First-principles data

At the DFT (PBEsol) level, a (010) slab of Ca2GeS4 (space group Fddd) (12.1 Å film) shows a surface energy of 0.6 J/m2.
At the DFT (PBEsol) level, the (100) surface of MnNbO4 (space group I-4m2) (7.8 Å film) shows a surface energy of 0.6 J/m2.
At the MS1 level, a (001) slab of Ni2SnSb (space group Pmmn) (13.5 Å film) (remark: doubtful: it includes the strain energy of another functional's geometry) shows a surface energy of 1.3 J/m2.
At the PET-OMat-S (machine-learned potential) level, the (10-11) surface of Pd4Cu3Al2 (space group P-3m1) (9.9 Å film) shows a surface energy of 1.7 J/m2.